Calculated properties

Ag₂GeTeS₂ (Imm2, #44) was studied in r2SCAN+rVV10, where its mean Bader charge on silver atoms equals 0.38 e, its mean Bader charge on germanium atoms equals 0.98 e, its mean Bader charge on tellurium atoms equals -0.23 e and its mean Bader charge on sulfur atoms equals -0.76 e.
Within r2SCAN, YAgAs2 (P4/nmm) is found to have a mean Bader charge on yttrium atoms of 1.78 e, a mean Bader charge on silver atoms of 0.02 e and a mean Bader charge on arsenic atoms of -0.90 e.
CsV₃F₉ (P6/mmm, #191) was studied in r2SCAN+U, where its mean Bader charge on cesium atoms equals 0.94 e, its mean Bader charge on vanadium atoms equals 2.00 e and its mean Bader charge on fluorine atoms equals -0.77 e.
Within r2SCAN, La4Pt2Bi (Cmcm) is found to have a mean Bader charge on lanthanum atoms of 1.38 e, a mean Bader charge on platinum atoms of -1.92 e and a mean Bader charge on bismuth atoms of -1.67 e.
Ag₄Sn₂Te₅ (R-3m, #166) was studied in r2SCAN+rVV10, where its mean Bader charge on silver atoms equals 0.15 e, its mean Bader charge on tin atoms equals 0.72 e and its mean Bader charge on tellurium atoms equals -0.41 e.
Within r2SCAN, Sr5Si2Sb (I4/mcm) is found to have a mean Bader charge on strontium atoms of 1.27 e, a mean Bader charge on silicon atoms of -1.92 e and a mean Bader charge on antimony atoms of -2.19 e.
Within r2SCAN, La₂AuGe₃ (C2/m, #12) is found to have a mean Bader charge on lanthanum atoms of 1.53 e, a mean Bader charge on gold atoms of -1.21 e and a mean Bader charge on germanium atoms of -0.62 e.
Within r2SCAN+rVV10, Ba₂InBi₂ (Cmc2₁, #36) is found to have a mean Bader charge on barium atoms of 1.27 e, a mean Bader charge on indium atoms of 0.00 e and a mean Bader charge on bismuth atoms of -1.27 e.